| formula | space group | theory | remark | result |
|---|---|---|---|---|
| K2PmPuO6 | Fm-3m | r2SCAN shifted to the HSE06 gap | - | E_onset (direct absorption, α = 10/μm) 3.33 eV; optical absorption coefficient for vertical transitions at a wavelength of 589 nm 0.00 per μm; theoretical maximum power conversion efficiency of a 0.5 μm thick solar cell from direct absorption 2.2 % |
| Fe2TaSc | No. 123 | r2SCAN | - | formation energy from the elements -0.02 eV/atom |
| CaMn2As2 | I4/mmm | r2SCAN | - | bandgap pressure coefficient αP -46.5 meV/GPa; theoretical dE_g/d ln V 2.38 eV; theoretical direct band gap deformation potential ∂Eg,dir/∂ln V 1.32 eV; d ln μ/d ln V of the magnetic moment μ 0.38; bulk modulus under hydrostatic loading 51.3 GPa |
| MnSrCl5 | No. 15 | r2SCAN+U+rVV10 | - | theoretical electronic band gap 1.30 eV |
| Eu3GdV4O16 | C222 | r2SCAN | - | formation energy from the elements -3.05 eV/atom |
| HfTaC | Pnma | r2SCAN | - | distance between the nearest tantalum and carbon atoms 2.17 angstrom; distance between the nearest hafnium and carbon atoms 2.25 angstrom |
| Pd4ZrHf2P4 | No. 6 | r2SCAN | - | average Bader volume per Hf atom 13.1 Å³; average Bader volume per Zr atom 13.0 Å³; average Bader volume per Pd atom 17.3 Å³; average Bader volume per P atom 18.7 Å³ |
| Mg2RbCs3Br8 | No. 164 | r2SCAN+rVV10 | - | conduction-band effective mass 0.39 m_e |
| Cu2Pd9Ti | No. 123 | r2SCAN | metallic, and in good metals electrons carry most of the heat | Pugh's ratio B/G 3.14; longitudinal acoustic velocity 4.87 km/s; vt 2.30 km/s; Debye velocity 2.59 km/s; Debye temperature 317 K; minimum lattice thermal conductivity κ_min 0.89 W/mK |
| AgPtPdSb | No. 216 | r2SCAN | - | distance between the nearest palladium and silver atoms 2.82 angstrom; distance between the nearest palladium and antimony atoms 2.82 angstrom; distance between the nearest platinum and silver atoms 2.82 angstrom |
| AgOHF | No. 19 | r2SCAN | - | main component Vzz of the EFG tensor at H 2.74 ×10²¹ V/m²; hydrogen electric field gradient (EFG) asymmetry parameter 0.06; abs(CQ) for H 0.189 MHz; highest nuclear quadrupole resonance frequency of hydrogen 0.145 MHz; main component Vzz of the EFG tensor at F 8.33 ×10²¹ V/m²; fluorine electric field gradient (EFG) asymmetry parameter 0.39 |
| Rb2CoF5 | Pmmm | r2SCAN+U | - | effective mass of electrons along the crystallographic a axis 29 m_e |
| Bi2Se2S | Immm | r2SCAN + spin-orbit coupling | - | r2SCAN band gap with spin-orbit coupling 0.00 eV |
| A15 Ta3Au | Pm-3n | r2SCAN | - | unscreened plasma frequency 4.00 eV; square root of the mean-square Fermi velocity 2.77 ×10⁵ m/s; resistivity–mean free path product (ρλ) 9.85 ×10⁻¹⁶ Ω m²; transport spin polarization -3 % |
| CaSb2P | No. 99 | r2SCAN+rVV10 | - | average Bader volume per Ca atom 14.1 Å³; average Bader volume per Sb atom 31.9 Å³; average Bader volume per P atom 33.7 Å³ |
| GaHf4Ge | No. 97 | r2SCAN | - | ρ × λ (worst axis) 22.7 ×10⁻¹⁶ Ω m² |